{"formula": "PtNi₇ intermetallic", "sg": "Fm-3m", "xc": "LDA (VWN)", "magnetic moment [μB per atom]": 0.59}